formula & case & functional & remark & core-level C 1s binding-energy shift (relative to C bonded to 3 H and N in gaseous W(NtBu)2(NMe2)2) [eV] & initial-state part of the C 1s shift (relative to C bonded to 3 H and N in gaseous W(NtBu)2(NMe2)2) [eV] & final-state (screening) part of the C 1s shift (relative to C bonded to 3 H and N in gaseous W(NtBu)2(NMe2)2) [eV] \\
\hline
alpha-quartz SiO2(0001) bearing 9.7 geminal silanol groups per square nanometer & C atom (in C12H31N4W; bonded to 3 H and N; C-N 1.45 Å; one of 2 alike) of reacted W(NtBu)2(NMe2)2 (turned into C12H31N4W (with H from the slab, on O)), coverage 0.70 per nm² & r²SCAN ΔSCF on r²SCAN+rVV10 geometries & not checked against measurements; other products may be lower & -0.29 & 0.35 & -0.64 \\